## hexagonal MnFeAs(10-10) surface (space group P-62m, no. 189), 21.4 Å film
DFT-HSE06 results
remark: doubtful: it includes the strain energy of another functional's geometry
surface energy: 0.74 J/m²

## orthorhombic Rb2TlBr3 (space group Immm, no. 71)
DFT-PBEsol results
hole mass (harmonic mean over directions): 0.996 m_e
shear modulus (Hill average): 7.10 GPa
Young's modulus (Hill average): 18.57 GPa
Poisson's ratio (Hill average): 0.308
longitudinal speed of sound in a polycrystal: 2.402 km/s

## MoNi2Zn, (110) film, about 7 Å thick, with Cr for the outermost Mo
DFT (LDA) results
density of states within about 0.2 eV of the Fermi level: 0.807 states/eV per atom
spin polarisation near the Fermi level: 16.42 %
largest spin moment on one atom: 2.655 μB

## monoclinic La4GeAsS2 (space group P2/m, no. 10), neutral Ge_As defect, 32-atom cell
DFT-PBEsol results
density of states within about 0.4 eV of the Fermi level: 0.333 states/eV per atom

## monoclinic Ag2Zn2TeO6 (space group C2/m, no. 12)
mBEEF results
hole mass (harmonic mean over directions): 1.798 m_e

## SrLa3Zn2 (space group P4/mmm), (101) surface, 7.2 Å film
DFT-PBEsol results
work function: 3.08 eV

## orthorhombic CaNbBi2O8 (space group Cmmm, no. 65)
r2SCAN+D3(BJ) results
energy of formation: -1.96 eV per atom

## cubic perovskite BaNbO3
rSCAN results
remark: doubtful: the k-mesh, or the interpolation on it, may be too coarse
density of states within about 0.4 eV of the Fermi level: 0.291 states/eV per atom